DFT results

| Formula | System | Method | Remark | Hf–C distance in the product (broken bond) [Å] | BO_Mayer(Hf–C) of the broken bond in the product | Interatomic distance R(Hf-N) of the newly created bond in the product [Å] | MBO of the newly formed Hf–N bond in the product | Interatomic distance R(Si-C) of the newly created bond in the product [Å] | MBO of the newly formed Si–C bond in the product |
|---|---|---|---|---|---|---|---|---|---|
| gas-phase reaction Hf(CH3O)(MeCp)2(CH3) + cyclo[NHSiH2NHSiH2] → Hf(NHSiH2NHSiH2(cyclo[C(CH3)CHCHCHCH]))(CH3O)(MeCp)(CH3) | second reactant: a molecular model of a silazane ring of two Si; surface modeled: silicon nitride | ωB97X-D3(BJ) | the new group bends back onto the metal, which a surface may not allow | 5.24 | 0.00 | 2.11 | 0.89 | 1.93 | 0.83 |